{"formula": "AlGa3N4", "sg": "P3m1", "case": "-2.25% uniaxial strain along [11-20]", "xc": "PBEsol", "lowest optical phonon frequency at Γ (imaginary shown as negative) [1/cm]": 103.7}
{"formula": "marcasite-type copper diselenide", "case": "+1.6% biaxial strain parallel to (001)", "expt.": "unstrained CuSe2 (phase not stated): band gap 0 eV (a metal, no gap)", "xc": "PBE+D3(BJ)", "calculated energy band gap [eV]": 0.0}
{"formula": "Eu2Cu3Ga5", "sg": "P-4m2", "xc": "PBE+U", "ΔHf [eV atom⁻¹]": -0.3}
{"formula": "WMo", "sg": "R-3m", "xc": "LDA", "mean atomic volume [Å³ per atom]": 16}
{"formula": "Ge2STe", "sg": "Cm", "case": "uniaxial strain ε = -1.2% along [100]", "xc": "PBE", "remark": "doubtful", "length of lattice vector a [Å]": 7.440}
{"formula": "Mg2Zn2S3Se", "sg": "Pm", "xc": "PBE", "calculated minimum direct band gap [eV]": 1.957}
{"formula": "Ca2MgZn3O6", "sg": "R3", "case": "-1% biaxial strain parallel to (0001)", "xc": "PBE+D3(BJ)", "hole effective mass mh* harmonically averaged over directions [mₑ]": 2.177}
{"formula": "C15 ZrMn2", "case": "AFM, alternating (001) planes", "xc": "PBE", "mean atomic volume [Å³ per atom]": 15}